Simulation summary

| compound | case | theory | remark | bulk-to-segregation-site energy difference for the solute, substitutional in bulk MoSi$_2$ as reference (negative = exothermic segregation) [eV] |
|---|---|---|---|---|
| P substituting for Si at the (114)[1-10] symmetric tilt grain boundary in C11b MoSi2 | substituting for Si 2.0 Å from the boundary plane, one solute atom per 0.81 nm² | DFT-r2SCAN | not checked against measurements | -0.44 |